Q: What does DFT (r2SCAN) give for the (202̄1) surface plane of Ti₂HgN (space group P6₃/mmc, #194)?
A: The surface energy is 1.75 J/m^2.

Task: estimate the DFT (r2SCAN) result for the (011) surface plane of AuScW₂O₈ (space group P2/c, #13).
Answer: surface energy 0.46 J/m^2

Task: estimate the DFT (r2SCAN) result for the (013) surface plane of CrFe₄ (space group Fmmm, #69).
Answer: surface energy 2.44 J/m^2

Task: estimate the DFT (r2SCAN) result for the (21-31) surface of Li2Sr2Ni15 (space group R-3m).
Answer: surface energy 1.62 J/m^2

Task: estimate the r2SCAN+rVV10 result for the (100) surface plane of CsZnPO₄ (space group Pna2₁, #33) (remark: perhaps lowered by a distortion).
Answer: surface energy 0.60 J/m^2

Q: What does DFT (r2SCAN) give for the (110) surface of Ga2Te5 (space group I4/m)?
A: The surface energy is 0.22 J/m^2.

Task: estimate the DFT (r2SCAN) result for the (113̄) surface plane of Zr₁₅GeO₃₂ (space group P1, #1).
Answer: surface energy 1.19 J/m^2

Q: What does DFT (r2SCAN) give for the (101̄4) surface plane of ThHfN₂ (space group R3̄m, #166)?
A: The surface energy is 1.45 J/m^2.